Calculated properties

| Compound | Space group | System | Method | Remark | Result |
|---|---|---|---|---|---|
| Sc3CuZn3Si2 | No. 157 | Zn_Si^0 defect, supercell of 27 atoms | DFT-r2SCAN | - | D(E) averaged from about 0.4 eV below to about 0.4 eV above E_F 0.333 states/eV per atom |
| V5Se2S2 | No. 12 | neutral vanadium-on-Se antisite, supercell of 27 atoms | DFT-PBEsol | - | D(E) averaged from about 0.4 eV below to about 0.4 eV above E_F 0.703 states/eV per atom |
| Ni3Ag3Sn2 | No. 166 | (11-20) surface plane, d_slab = 10.9 Å | DFT-HSE06 | - | calculated band gap 0.0 eV |
| Sr3IrO6 | No. 14 | Y_Sr defect (8-fold site), on 1 of 12 sublattice sites | DFT-r2SCAN | not the ground state | unit-cell edge length a 5.784 Å; b lattice parameter 6.037 Å; unit cell dimension c 10.06 Å; mean dopant-site bond length (CN = 8) 2.531 Å; relative variation of the volume per atom -1.369 % |
| CuHfP2 | No. 129 | - | DFT-r2SCAN | - | D(E) averaged from about 0.2 eV below to about 0.2 eV above E_F 0.284 states/eV per atom |
| wurtzite CdO | No. 186 | (11-20) surface plane, d_slab = 9.1 Å | PBEsol+D3 | - | VBM depth below vacuum 5.9 eV |
| rock-salt CrN | No. 225 | (001) surface plane, d_slab = 6.1 Å | DFT-HSE06 | not the ground state | calculated band gap 0.0 eV |
| WCo3Al2 | P4/mmm | (110) surface, 7.7 Å film | optPBE-vdW | - | work function Φ 4.9 eV |
| LaZr2Sn | Cmcm | (001) surface, 8.8 Å film | DFT-PBEsol | - | surface energy σ 1.4 J m-2 |
| Ba3Sr | C2/m | - | vdW-DF | doubtful: it includes the strain energy of another functional's geometry | formation enthalpy 0.2 eV/atom |
| Lu4S5O3 | No. 8 | - | DD-RSH-CAM | - | calculated band gap 4.0 eV |
| Pd2AuSe3 | No. 164 | Pd_i^0 defect, supercell of 36 atoms | TM | - | D(E) averaged from about 0.4 eV below to about 0.4 eV above E_F 0.351 states/eV per atom |
| Sc5Co4Pd | No. 123 | (110) surface plane, d_slab = 8.7 Å | EV93 | - | work function Φ 3.4 eV |
| Ag2Cu | No. 164 | V_Cu^0 defect (12-fold site), supercell of 36 atoms | DFT-HSE06 | - | D(E) averaged from about 0.4 eV below to about 0.4 eV above E_F 0.232 states/eV per atom |
| V3Ru5 | No. 55 | - | vdW-DF-C09 | - | D(E) averaged from about 0.4 eV below to about 0.4 eV above E_F 0.593 states/eV per atom |
| Hf2TaSe4Te2 | No. 156 | - | optB88-vdW | - | D(E) averaged from about 0.4 eV below to about 0.4 eV above E_F 0.330 states/eV per atom |
| CoNiInSb | P21 | - | MACE-MPA-0 (machine-learned potential) | - | volume per atom 16 A^3/atom |
| In2GeTe6 | No. 15 | - | DFT-r2SCAN | - | volume per atom 41 A^3/atom |
| GeSe2 | I-42d | Si substituting for Ge, 1 in 16 | PET-OMat-S (machine-learned potential) | - | substitution energy -0.5 eV |
| PtPdIn | No. 12 | (010) surface plane, d_slab = 8.2 Å | DFT-r2SCAN | - | D(E) averaged from about 0.2 eV below to about 0.2 eV above E_F 0.428 states/eV per atom |
| LiFePb2O6 | - | (010) surface slab, with a thickness of about 8 Å, orientation given in the ordered crystal's own axes | DFT-PBEsol | not the ground state | magnetization M 0.3 μB/atom |
| Fe4Pt5Ni4 | P-1 | - | r2SCAN+rVV10 | - | D(E) averaged from about 0.4 eV below to about 0.4 eV above E_F 0.652 states/eV per atom; spin polarization near the Fermi level -57.35 %; maximum local spin moment 3.346 μB |
| MnPd6In | No. 123 | Pd_In^0 defect, supercell of 32 atoms | DFT-r2SCAN | - | D(E) averaged from about 0.4 eV below to about 0.4 eV above E_F 0.807 states/eV per atom; spin polarization near the Fermi level -14.22 %; total spin magnetic moment of the cell 20.82 μB; maximum local spin moment 4.276 μB |
| ZnBi2O4 | No. 12 | - | DFT-r2SCAN | - | CBM effective mass 0.52 mₑ |